Calculated properties

ωB97M-V/SMD//B3LYP-D4 gives the third transition state in the aqueous cleavage of the Si-O bond of SiF3-OSi(OH)3 (a cluster model of SiO2) by water (6 further explicit waters, in pure water, associative path; at this point: H transfer) a Si-O WBO (bond to leaving group) of 0.43, an IAO charge on the central Si atom of 2.02 e and an IAO partial charge of the leaving oxygen atom of -0.91 e.